Calculated properties

Al1 N1, nearest-neighbor Ca$_\text{Al}$–Ti$_\text{Al}$ pair, charge -1, spin 1/2, about Cs symmetry, nucleus: Ti with 4 N at 1.90 to 2.05 Å, part of the defect and with the most spin | HSE06 | net spin within the atom's Voronoi cell: 0.873 electrons | s-projected spin magnetization within the atom's PAW sphere: 0.007 electrons | l = 1 component of the spin population in the atom's PAW sphere: 0.006 electrons | integrated d spin density inside the atomic PAW sphere: 0.826 electrons
gas-phase reaction MoI$_4$ + HCOOH → Mo(HCOO)I$_3$ + HI | ωB97X-D3(BJ) | activation entropy ΔS‡ at 298 K and 1 bar (triplet pathway, relative to isolated reactants): -155.8 J/(mol K) | ZPE(TS) − ZPE(separated reactants) for the triplet channel: -11.1 kJ/mol
the reaction CH3CH2OH* → CH3CH2O* + H* on Ru(0001) precovered with 1.3 hfac per nm², 1.59 nm² cell, hfac: hexafluoroacetylacetonate | rev-vdW-DF2 (remark: the barrier may be too high, as the path starts above the reactants' lowest state) | TS O···H distance (bond cleavage): 1.43 angstrom | imaginary frequency of the transition state (magnitude, rigid slab): 1173 cm⁻¹ | total net Bader charge of the adsorbed species in the TS geometry: -0.29 e | ZPE correction to E$_a$,fwd: -0.29 eV
hexagonal Al1 C1 V2 in P6$_3$/mmc, #194, MAX-phase structure, in tension along [2-1-10], other stresses relaxed | r²SCAN (remark: not checked against measurements; run without spin, though a magnetic state lies lower at the highest stress; in r2SCAN an instability sets in before the peak) | engineering tensile strain at peak stress: 22.5 %
interstitial H close to the interface of a nitrided SiO$_2$ layer on 4H-SiC(11-20), 2.1 Å into the amorphous SiO2 from interface 1, bonded to 1 N at charge +1, bonded to 1 Si at charge -1 | HISS (remark: one site in one model; its rebonding leaves an atom further out short of a bond; its depth differs with its charge; the same calculation in HSE06 missed its lab check) | spacing of the (q/q−1) and (q+1/q) charge transition levels, U_eff = ε(q/q−1) − ε(q+1/q), at q = 0: -1.67 eV
Rh in place of one Si atom 1.5 Å below the Si-terminated IrSi(011) surface, axes b < a < c | rev-vdW-DF2 (remark: this method missed its lab check on pure metals; a whole plane shifted sideways, so it may depend on the slab's size; reference state: a whole plane shifted sideways, so it may depend on the slab's size) | E$_{segr}$ from a like site at 4.5 Å depth to this site (negative if exothermic): -0.44 eV
RuO$_2$ on Al/Ru-terminated RuAl(110) | rev-vdW-DF2 (remark: this method missed its lab check) | E$_{ad}$ (negative = bound): -5.28 eV | formation energy w.r.t. Ru(s) + H$_2$O(g) + H$_2$(g): 0.75 eV
Al$_2$O$_3$ on arsenic-terminated (001) In$_{0.5}$Ga$_{0.5}$As, added S atom (bonded to 1 As at 2.39 Å, 1 Ga at 2.52 Å and 1 In at 2.54 Å; 1.3 Å into the In0.5Ga0.5As from the interface) at an As dangling bond (backed by one As, one Ga and one In) with S in place of the As (charge 0; 1.3 Å into the In0.5Ga0.5As from the interface) in a stack | r2SCAN ΔSCF on HSE06 geometries (remark: atoms' shifts narrowly missed their lab check; one small model of the interface; the alloy is an ordered stand-in) | S 2p3/2 core-level energy below the In$_{0.5}$Ga$_{0.5}$As valence band maximum, with one-point calibration to experiment: 161.62 eV
bare rutile SnO$_2$(110), ordered monolayer of the phosphonic acid C11H25O3P (R-PO(OH)2 → RPO3H* + H*, R = undecyl, H* on a surface anion), 3.11 molecules per nm², 2 per cell | rev-vdW-DF2 (remark: sensitive to the slab's thickness; a proton has passed between the heads, so the equation gives their average form) | tail gauche bond count: 0 per cell | average number of bonds between adsorbate and surface, N$_b$: 1.5 per molecule | mean d(O_mol–Sn_surf): 2.10 angstrom
initially clean Si(111)-(2×2) adatom–rest-atom surface after adsorption of 5.2 F atoms per nm², 1.53 nm² cell | r2SCAN+rVV10 (remark: a rebuilt layer, which a real surface needn't reach; this method missed its lab check on level shifts) | change in vacuum level on surface modification, aligned to the potential in the slab interior: 0.83 eV
pristine anatase TiO$_2$(101), ordered monolayer of the carboxylic acid C13H23F3O2 (R-COOH → RCOO* + H*, R = 12,12,12-trifluorododecyl, H* on a surface anion), 2.58 molecules per nm², 1 per cell | optB88-vdW on rev-vdW-DF2 geometries (remark: this kind of calculation missed its lab check; such changes were mostly too negative) | work function shift ΔΦ on coating (vacuum-level step, excluding band bending): -0.90 eV
SiHCl$_3$ on an initially clean (110) surface of GaAs, coverage 0.74 per nm², reacted: split into SiHCl2 (on As) and Cl (on Ga), 1 Si-Cl bond opened | ωB97M-V//r2SCAN+rVV10 (remark: the same calculation in r2SCAN+rVV10 missed its lab check; other products may be lower) | adsorption energy of the reacted state relative to the gas-phase molecule (negative if exothermic): -1.20 eV
Al(dmap)(CH3)2 adsorbed on Al-terminated θ-CuAl2(001) precovered with 3.3 dmap per nm², 1.83 nm² cell, dmap: 1-dimethylamino-2-propoxide | RPBE//rev-vdW-DF2 (remark: the same calculation in rev-vdW-DF2 missed its lab check on clean surfaces) | E$_{ad}$ (negative = bound): 0.45 eV
adsorbate-free Au(111) surface, ordered monolayer of the alcohol C8H18O (R-OH → RO* + ½ H2, R = octyl), 4.58 molecules per nm², 1 per cell | r2SCAN+rVV10 on rev-vdW-DF2 geometries (remark: this kind of calculation missed its lab check; such changes were mostly too negative; without the herringbone reconstruction) | overlayer-induced change in work function ΔW: -0.70 eV
vacancy-compensated Ca-doped Pca2₁ Hf$_{0.5}$Zr$_{0.5}$O$_2$, Ca on 6.25% of cation sites and vacancies on 3.12% of O sites, clamped to the polar phase's (001) plane at -2% biaxial strain, in its own lowest orientation, one quasi-random Hf15Zr15Ca2O62 cell | HSE06 on r2SCAN+rVV10 geometries (remark: not checked against measurements) | relative energy with respect to the ferroelectric Pca2_1 film: -27.9 meV per formula unit
CH$_3$CH$_2$CH$_2$CH* → CH$_3$CH$_2$CH$_2$C* + H* step on the (001) face of Al/Cu-terminated η2-CuAl, indexed with b < c < a | harmonic transition-state theory on optB88-vdW//rev-vdW-DF2 (remark: the same calculation in rev-vdW-DF2 missed its lab check on barriers) | decadic logarithm of the forward rate coefficient in s⁻¹ at 200 °C: -3.9 | decadic logarithm of the forward rate coefficient in s⁻¹ at 300 °C: -0.9 | decadic logarithm of the forward rate coefficient in s⁻¹ at 400 °C: 1.2 | 300 °C reverse rate constant per site at unit coverages, log10(k/s⁻¹): 2.7
Si-Si oxidation by ClO⁻(aq) at SiH$_2$-Si (edge of H-passivated Si10 cage, Si(100) cluster model), 3 further explicit waters, etchant at 1 mol/L, multistep oxidation | LC-ωPBE-D3(BJ)/SMD//B3LYP-D4 (remark: this method missed its lab check; the change with temperature is unreliable; only the oxidant's O transfer was searched, and its Cl transfer may be much faster) | common logarithm of the transition-state theory (TST) rate per bond per second in 1 molar etchant at 80 °C: -1.9
manganese-doped InP (F-43m) with a dopant concentration of 6.1×10²⁰ atoms/cm³ (3.12% of the indium replaced), periodic array of neutral dopants, at the undoped r2SCAN+rVV10 lattice, site symmetry -43m, no spin-orbit coupling | r²SCAN (remark: not checked against measurements) | rigid-band E$_V$ − E$_F$ of the undoped host at the same hole density: 0.175 eV | density of states at the Fermi energy for a rigid-band model of the pristine host with equal hole density: 5.3e+21 per eV per cm³
amorphous GaZnO_x (Ga/Zn = 2/1), Zn atom (bonded to 4 O; 3.27 Å from the defect) at an O vacancy (charge +2; the missing O was bonded to 2 Ga and 1 Zn; nearest metals Zn at 1.9 Å, Ga at 1.9 Å, Ga at 3.0 Å, Zn at 3.3 Å and Ga at 3.5 Å) | r²SCAN (remark: not checked against measurements; a learned potential made the glass; without the cell's charged background, about 0.2 eV higher per unit of positive charge; with the core hole its sign may differ) | initial-state zinc 1s core-electron binding energy minus its mean value in the film without defects: -0.06 eV | defect-induced initial-state shift in the Zn 1s binding energy of the same atom: 0.11 eV
hydrogen-terminated 4H-SiC(0001) with one Si-H bond per top-layer Si atom, etch step (*C)3Si• + CH3Cl(g) → (*C)3SiCl + CH3(g) (the dangling bond taking Cl from CH3Cl), 0.98 nm² cell | r2SCAN+rVV10 (remark: on the hexagonally stacked one of this polytype's two terraces; so low a frequency is only rough) | lower bound on the wavenumber of the unstable (imaginary) mode at the TS: 153 cm⁻¹
reconstructed bare β-Si$_3$N$_4$(0001) after substitution of Br for N (2.0 N sites per nm², 3 Br per site), 1.50 nm² cell | r2SCAN+rVV10 (remark: a rebuilt layer, which a real surface needn't reach; from a provisional projection) | back-bond strength as mean ICOHP before modification, Si–N bonds that stay intact at surface Si bonding to 1 added Br: -7.50 eV | final-state average ICOHP of the unbroken back bonds to N of surface Si atoms having 1 added Br neighbours: -7.93 eV
α-Al$_2$O$_3$, nearest-neighbor F$_\text{O}$–Zr$_\text{Al}$ pair, charge +1, spin 1/2, about C1 symmetry, nucleus: F with 2 Al at 1.79 to 1.98 Å and 1 Zr at 2.12 Å, part of the defect, 2.12 Å from the atom with the most spin | r2SCAN on HSE06 geometries (remark: in a test radical the isotropic part was over 25% off the all-electron value) | isotropic ¹⁹F hyperfine coupling constant: 210 MHz | ¹⁹F axial hyperfine parameter (A∥ − a$_{iso}$)/2: 60.2 MHz
thermal ALD of ZrSi2 on Si-terminated ZrSi2(021) (axes c < a < b) from ZrCp2Cl2, then Si2H6, doses: 10 Pa for 2 s then 100 Pa for 10 s, with 5 s purges | a mean-field microkinetic model on RPBE//rev-vdW-DF2 (worse than guessing on published processes) (remark: this model missed its lab check; the model has no sink for the precursor's carbon, so any that stays limits growth; no growth of ZrSi2; that may be false, as this functional puts deposition too far uphill) | net Si deposition per ALD cycle at 400 °C: 0.025 atoms/nm² | net Zr deposition per ALD cycle at 400 °C: 0.00 atoms/nm²
α-As$_2$Te$_3$, Si$_\text{i}$ | r2SCAN+rVV10 with HSE06 band edges (remark: a lower state may be missing; the guest may have taken a host atom's site; spin-orbit coupling matters here, and is left out; this method missed its lab check) | (2+/0) charge transition level above the VBM: 0.57 eV | (2+/0) charge transition level below the CBM: 0.19 eV
the reaction SiH2I2* → SiHI2* + H* on Co/Si-terminated CoSi(100) precovered with 1.9 (EtCp) per nm², 1.56 nm² cell | harmonic transition-state theory on rev-vdW-DF2 (remark: this method missed its lab check on clean surfaces' barriers) | 300 °C reverse rate constant per site at unit coverages, log10(k/s⁻¹): 10.5 | log10 of the reactive sticking probability at 300 °C, assuming no blocking by the layer: 0.0
BPSG oxide with atomic ratios B/Si = 3/14 and P/Si = 2/14 (simulation cell Si$_{28}$B$_6$P$_4$O$_{75}$), reaction P-O + H2S → P-SH + H-O of one molecule with one P-O bond, at one 1.57 Å bond picked for a low transition state and for a low product, with the attacked P bonded to 4 O, and the leaving O to 1 P and 1 Si at an angle of 151° to the bond, at the transition state | r2SCAN+rVV10 (remark: the glass is a bond-switching model; other bonds change too; the highest of 2 saddles; a higher saddle may lie on the way) | net Bader charge of the phosphorus atom under attack: 3.34 e | Bader charge on the leaving O atom: -1.52 e | QTAIM charge of the molecule's S atom: -0.34 e | Bader charge q(H) of the transferred atom: 0.69 e
adsorbed MoCl$_5$ on bare Ta(110), coverage 0.81 per nm², intact | r2SCAN+rVV10 (remark: at best metastable, as a reacted form is lower in r2SCAN+rVV10) | adsorbate net charge from Bader analysis: -2.70 e | adsorbate-induced work function change: 0.27 eV | absolute net spin population of the adsorbate from Hirshfeld analysis: 0.00 μ_B
TiF$_4$* + SiCl$_3$* → TiF$_3$* + SiCl$_3$F* step on the (0001) surface of Ti$_5$Si$_3$ with mixed Si/Ti termination | RPBE//rev-vdW-DF2 (remark: the program warned about an electronic state; the barrier may be too low, as DFT didn't follow the whole path; a much lower path may exist) | E$_a$ relative to separately adsorbed reactants: 1.34 eV
SiO$_2$ on a Si(001) substrate (model #3), Si dangling bond (backed by three Si, a model of the Pb1 centre) near the interface, 1.0 Å into the Si from interface 1, total charge 0, reaction: Si-H → H in one of that atom's back bonds | HISS + transition-state theory with a kT/h prefactor (remark: one path at one site in one model; the same calculation in HSE06 missed its lab check) | lg(k$_f$/s⁻¹), ZPE-corrected, at 125 °C: -13.4 | lg(k$_f$/s⁻¹), ZPE-corrected, at 400 °C: -2.4
MgO in Fm-3m, Ti on Mg's site next to a vacancy of Mg, charge -1, spin 1/2, about Cs symmetry, nucleus: Mg with 6 O at 2.09 to 2.12 Å, 3.04 Å from the atom with the most spin, mean of 2 alike | HSE06 (remark: the isotropic part lacks core polarization) | ²⁵Mg principal hyperfine coupling constant of smallest magnitude: -0.19 MHz | ²⁵Mg HFC principal component A$_{ii}$ (middle in magnitude): -0.19 MHz | ²⁵Mg HFC principal component A$_{ii}$ (largest in magnitude): -0.66 MHz
bilayer of GaSe-type GaInTe2 (Te-Ga-In-Te from the bottom) on GaSe-type GaInTe2 (Te-In-Ga-Te from the bottom) in AbbA BccB stacking, sites lettered from the bottom, anions in capitals | optB86b-vdW (remark: not checked against measurements) | VBM energy with the top-side vacuum level set to zero: -5.204 eV | E$_C$ − E$_{vac}$,top: -4.373 eV
cubic Ni3 Si1 in Pm-3m, #221, Br bound to the Si vacancy, Br next to 12 Ni, including the vacancy's formation, Br taken from Br2 gas, removed Si referred to the pure element | r2SCAN+rVV10 on rescaled r2SCAN geometries (remark: not checked against measurements) | dissolution energy neglecting zero-point vibrations: 4.71 eV | solution energy including r2SCAN zero-point energy: 4.72 eV